Simulation summary

Q: What does PBEsol give for CsHSe (P2_1/m)?
A: The hole effective mass mh* harmonically averaged over directions is 0.891 m0.

Q: What does r2SCAN give for WMo2Se6 (P-6m2) ((0001) in-plane biaxial strain of +1.5%)?
A: The hole effective mass mh* harmonically averaged over directions is 1.009 m0.

Q: What does vdW-DF-cx give for RbHg2GaTe4 (I222) (lattice fixed to that of RbHg2InTe4) (remark: doubtful)?
A: The hole effective mass mh* harmonically averaged over directions is 1.411 m0.

Task: estimate the r²SCAN+D3(BJ) result for C8H5BrN2O6 (P-1) (remark: doubtful).
Answer: hole effective mass mh* harmonically averaged over directions 6.011 m0